Simulation summary

Compound	Symmetry	System	Theory	Remark	Result
amorphous indium gallium oxide (In:Ga = 1:5 in atomic ratio) with interstitial oxygen	-	at a site where it rests at charge 0 as a peroxide ion, with O bonded to Ga at 1.87 Å, Ga at 2.12 Å, and O bonded to Ga at 1.89 Å, Fermi level at the conduction band minimum, against ½O2	HISS	a learned potential made the glass; not checked against measurements, and a related check on crystals missed; a single hole may be bound too weakly; one site in one model; includes a lasting rearrangement of the glass	formation energy at charge -1 -0.48 eV
Mo(NH3)P(PF3)4 adsorbed on Mo/N-terminated β-Mo2N(001)	-	-	RPBE//rev-vdW-DF2	the same calculation in rev-vdW-DF2 missed its lab check	ΔE_form, energy zero set by solid Mo and HF, PH3, NH3 and H2 gases -7.37 eV
cyclo[C(CH)CCHCHCH] on the Si-terminated (021) surface of ZrSi2 (c < a < b setting)	-	-	r2SCAN+rVV10//rev-vdW-DF2	the same calculation in rev-vdW-DF2 missed its lab check	formation energy ΔEf with respect to gaseous CH4 and H2 6.75 eV
interstitial O near the interface of amorphous Al2O3 on amorphous In3GaZn2O8	-	3.4 Å into the amorphous In3GaZn2O8 from interface 2, bonded to 1 In + 1 O + 1 Zn at charge 0, bonded to 1 In + 2 Zn at charge -2, Fermi level at the VBM of amorphous In3GaZn2O8, against O2 molecules	HSE06 hybrid DFT	one site in one model; not checked against measurements	formation energy of the defect with charge q = 0 0.60 eV; formation energy of the defect with charge q = -1 2.59 eV
C at an interstitial site near the interface between (11-20)-oriented 4H-SiC and its SiO2 overlayer	-	0.7 Å into the 4H-SiC from interface 2, bonded to 1 C + 3 Si at charge +2, bonded to 1 C + 3 Si at charge -2, Fermi level at the VBM of 4H-SiC, against graphite	HISS	one site in one model; includes a wider rearrangement of the stack; the defect moves or rebonds away from this site; not converged with the cell's size; not checked against measurements	formation energy of the defect with charge q = -1 4.81 eV; formation energy of the defect with charge q = -2 7.33 eV
H interstitial near the amorphous HfO2/amorphous Al2O3 interface	-	site in a-HfO2 at 2.7 Å from interface no. 1, bound to 1 O in the +1 state and to 2 Hf in the -1 state, Fermi energy at the a-HfO2 valence band edge, vs. H2 molecules	HSE06 hybrid DFT	one site in one model; not checked against measurements	formation energy of the defect with charge q = -1 4.07 eV
atomic H adsorbed on Al/Rh-terminated RhAl(110) precovered with 7.9 H per nm²	-	1.01 nm² cell	RPBE//rev-vdW-DF2	the same calculation in rev-vdW-DF2 missed its lab check on clean surfaces	ΔEf (vs. H2(g)) 0.10 eV; change in adsorption energy relative to the clean surface (positive = weaker binding) 0.47 eV
CH2CH adsorbed on Al-terminated Ni2Al3(10-11)	-	-	r2SCAN+rVV10//rev-vdW-DF2	the same calculation in rev-vdW-DF2 missed its lab check	formation energy ΔEf with respect to gaseous CH4 and H2 1.61 eV
Zn interstitial near the amorphous Al2O3/amorphous InGa3Zn2O8 interface	-	1.6 Å into the amorphous Al2O3 from interface 2, bonded to 4 O at charge +2, Fermi level at the VBM of amorphous InGa3Zn2O8, against hcp Zn	HISS	one site in one model; a hybrid's energy for a metal is a doubtful reference; not checked against measurements	formation energy of the defect with charge q = +2 -7.34 eV
CH adsorbed on Sc/Si-terminated ScSi(010) (axes c < a < b)	-	-	rev-vdW-DF2	this method missed its lab check	formation energy ΔEf with respect to gaseous CH4 and H2 1.34 eV
NiSi2	Fm-3m	neutral Ni vacancy, rich limits set by the pure elements or spontaneous vacancies, ignoring other compounds	PBEsol on r2SCAN geometries	not checked against measurements	formation energy under Ni-rich conditions 2.41 eV; formation energy under Si-rich conditions 1.05 eV
H interstitial near the interface between Al2O3 and In-terminated InAs(001)	-	0.1 Å into the amorphous Al2O3 from interface 2, the lower cation-terminated (001) face of InAs against Al2O3, bonded to 1 O at charge +1, bonded to 1 O at charge -1, Fermi level at the VBM of InAs, against H2 molecules	HISS	one site in one model; includes a wider rearrangement of the stack; an unsure charge correction; not checked against measurements	formation energy of the defect with charge q = +1 -1.37 eV
HCOO adsorbed on Ru(0001) with an F precoverage of 11.8 nm⁻²	-	surface cell area 1.02 nm²	rev-vdW-DF2	this method missed its lab check on clean surfaces	formation energy (gas-phase references: H2O, CH4, H2) 1.68 eV; change in adsorption energy relative to the clean surface (positive = weaker binding) 1.01 eV
COH surface species on a NiAl(100) slab with aluminum termination	-	-	r2SCAN+rVV10//rev-vdW-DF2	the same calculation in rev-vdW-DF2 missed its lab check; some starts fell apart, so it may be short-lived	formation energy (gas-phase references: CH4, H2O, H2) 1.94 eV
CCHCH2CCCHCHC adsorbed on Rh(211) with an O precoverage of 5.6 nm⁻²	-	surface cell area 1.07 nm²	r2SCAN+rVV10//rev-vdW-DF2	the same calculation in rev-vdW-DF2 missed its lab check on clean surfaces; the surface itself rearranges; the layer rearranges into a higher form than its reference, and a lower one may exist; the search may have missed a lower arrangement of the layer; the slab's lower magnetic state isn't used	formation energy ΔEf with respect to gaseous CH4 and H2 9.56 eV; change in adsorption energy relative to the clean surface (positive = weaker binding) 1.57 eV
nitrogen incorporated in place of oxygen in an amorphous Ga-Zn-O network (Ga-to-Zn ratio of 1 to 2)	-	Fermi level at the conduction band edge, reference states ½N2 and ½O2, oxygen site with original nearest neighbors Ga (1.85 Å) and Zn (2.01, 2.01, 2.10 Å)	HSE06 (relaxed in HSE06)	a learned potential made the glass; not checked against measurements, and a related check on crystals missed; one site in one model; may include the glass's own relaxation	formation energy at charge +1 6.32 eV; formation energy at charge 0 4.87 eV; formation energy at charge -1 3.13 eV
CNH2 on Al/Ru-terminated RuAl(110)	-	-	RPBE//rev-vdW-DF2	the same calculation in rev-vdW-DF2 missed its lab check	formation energy (gas-phase references: CH4, NH3, H2) 1.21 eV
an O vacancy near the interface of amorphous La2O3 on amorphous HfO2	-	0.4 Å into the amorphous La2O3 from interface 2, at a site bonded to 1 Hf + 3 La, Fermi level at the VBM of amorphous La2O3, against O2 molecules	HISS	one site in one model; the defect moves or rebonds away from this site; a lower structure may be missing; not checked against measurements	formation energy of the defect with charge q = +2 -1.41 eV
fluorine incorporated in place of oxygen in an amorphous Ga-Zn-O network (Ga-to-Zn ratio of 5 to 1)	-	site: O, original coordination: 2 Ga (1.90, 1.92 Å) + 2 Zn (2.01, 2.12 Å), Fermi level: CBM, reference states: ½F2 and ½O2	DD-PBE0	a learned potential made the glass; not checked against measurements; one site in one model; includes a lasting rearrangement of the glass	formation energy at charge +1 0.10 eV
Ni(cyclo[CCHCHCHCH])(NO) adsorbed on Ni/Si-terminated NiSi(010) (axes b < a < c)	-	-	RPBE//rev-vdW-DF2	the same calculation in rev-vdW-DF2 missed its lab check; an adsorbate's ring lies on the surface, and has nearly left its metal	ΔE_form, energy zero set by solid Ni and CH4, NH3, H2O and H2 gases 8.93 eV
CHCHCHCHCHC* on Pt(111)	-	-	RPBE//rev-vdW-DF2	the same calculation in rev-vdW-DF2 missed its lab check	formation energy ΔEf with respect to gaseous CH4 and H2 8.09 eV
CH2 adsorbed on Al/Cu-terminated η2-CuAl (001) (b < c < a axis convention)	-	-	optB88-vdW//rev-vdW-DF2	the same calculation in rev-vdW-DF2 missed its lab check	formation energy ΔEf with respect to gaseous CH4 and H2 0.55 eV
hafnium on the silicon site near the interface of o-Hf0.5Zr0.5O2(100) on a-SiO2	-	2.1 Å into the amorphous SiO2 from interface 2, at a site bonded to 4 O, Fermi level at the VBM of orthorhombic Hf0.5Zr0.5O2, against hcp Hf and Si	HSE06 hybrid DFT	one site in one model; includes a wider rearrangement of the stack; not converged with the cell's size; its depth differs with its charge; a hybrid's energy for a metal is a doubtful reference; not checked against measurements	formation energy of the defect with charge q = +4 -7.26 eV; formation energy of the defect with charge q = +3 -5.59 eV
Zn replacing Si near the interface of an amorphous SiO2 layer on amorphous InGaZnO4	-	0.8 Å into the amorphous SiO2 from interface 2, at a site bonded to 4 O, Fermi level at the VBM of amorphous InGaZnO4, against hcp Zn and Si	r2SCAN meta-GGA	one site in one model; includes a wider rearrangement of the stack; not converged with the cell's size; not checked against measurements	formation energy of the defect with charge q = 0 7.23 eV; formation energy of the defect with charge q = -1 7.89 eV; formation energy of the defect with charge q = -2 8.84 eV
CH3CHCHC adsorbed on the (110) facet of tetragonal-phase MoSi2 terminated by molybdenum and silicon	-	-	rev-vdW-DF2	this method missed its lab check	formation energy ΔEf with respect to gaseous CH4 and H2 2.82 eV
O interstitial near the amorphous Al2O3/amorphous InGaZnO4 interface	-	3.0 Å into the amorphous InGaZnO4 from interface 2, bonded to 1 In + 1 O + 1 Zn at charge 0, bonded to 1 Al + 2 In + 1 Zn at charge -2, Fermi level at the VBM of amorphous InGaZnO4, against O2 molecules	HSE06 hybrid DFT	one site in one model; not converged with the cell's size; its depth differs with its charge; not checked against measurements	formation energy of the defect with charge q = -1 2.91 eV
amorphous gallium zinc oxide (Ga:Zn = 2:1 in atomic ratio) with interstitial fluorine	-	site where it relaxes to a fluoride ion in the -1 charge state, F coordinated to Zn (1.97 Å) and Ga (2.09 Å), Fermi level at the CBM, relative to ½F2	HISS	a learned potential made the glass; not checked against measurements; one site in one model; includes a lasting rearrangement of the glass	formation energy at charge -1 -3.98 eV
N at the O site near the SiO2-on-Al0.25Ga0.75N polar-face interfaces	-	1.2 Å into the amorphous SiO2 from interface 2, the N face, (000-1), of Al0.25Ga0.75N against SiO2, at a site bonded to 2 Si, Fermi level at the VBM of Al0.25Ga0.75N, against N2 molecules and O2 molecules	HSE06 hybrid DFT	one site in one model; not checked against measurements	formation energy of the defect with charge q = 0 4.24 eV; formation energy of the defect with charge q = -1 6.07 eV
O interstitial near the amorphous ZrO2/amorphous Al2O3 interface	-	depth 2.7 Å in a-ZrO2 from interface 1, q = +2: 1 Al and 1 O neighbours, q = -2: 3 Al neighbours, EF = E_VBM(a-ZrO2), referenced to gas-phase O2	r2SCAN meta-GGA	one site in one model; includes a wider rearrangement of the stack; the defect moves or rebonds away from this site; its depth differs with its charge; not checked against measurements	formation energy of the defect with charge q = +1 0.55 eV
amorphous InGaZnO4 (quenching rate = 270 K/ps) with one O atom replaced by Cl	-	site: O, original coordination: 2 Zn (1.87, 1.98 Å) + 2 In (2.08, 2.22 Å), Fermi level: CBM, reference states: ½Cl2 and ½O2	DD-PBE0	a learned potential made the glass; not checked against measurements; one site in one model; includes a lasting rearrangement of the glass	formation energy at charge +1 1.34 eV
adsorbed cyclo-C(CHO)CHCHCHCH on the (100) surface of iridium	-	-	RPBE//rev-vdW-DF2	the same calculation in rev-vdW-DF2 missed its lab check	formation energy (gas-phase references: H2O, CH4, H2) 7.22 eV
SiH3SiH2 adsorbate on a tetragonal WSi2(112) slab with Si termination and a pre-existing Si adlayer of 9.6 atoms/nm²	-	surface cell area 1.24 nm²	optB88-vdW//rev-vdW-DF2	the same calculation in rev-vdW-DF2 missed its lab check on clean surfaces; the surface itself rearranges	formation energy ΔEf with respect to gaseous SiH4 and H2 -0.87 eV; change in adsorption energy relative to the clean surface (positive = weaker binding) 0.11 eV